DFT results

We ran HSE06 on the (11-20) facet of trigonal HgZn3S3Te (P3m1) (4.0 Å film) and found that its electron affinity is 3.21 eV.
When the (1 0 0) facet of tetragonal SrCu2SiS4 (I-42m) (9.2 Å film) is calculated with SG4, the electron affinity is 3.34 eV.
When a (11-20)-oriented film of SrAlSiH (about 8 Å thick, with Br for the outermost H) is calculated with HISS, the electron affinity is 3.55 eV.
We ran PBEsol on the (100) surface of YScInN3 (P4/nmm) (9.9 Å film) and found that its electron affinity is 3.43 eV.